DFT results

Q: What does DFT-r2SCAN give for an O atom (bonded to 3 In; 3.18 Å from the defect) at an O vacancy (charge 0; the missing O was bonded to 2 In, 1 Ga and 1 Zn; nearest metals Zn at 1.8 Å, Ga at 1.9 Å, In at 2.6 Å, In at 2.6 Å and Ga at 3.3 Å) in low-density a-InGaZnO4 model with ρ = 4.75 g·cm⁻³ (remark: such values missed their lab check; a learned potential made the glass)?
A: The quadrupole coupling C_Q of ¹⁷O is 5.10 MHz and the field-gradient asymmetry η is 0.57.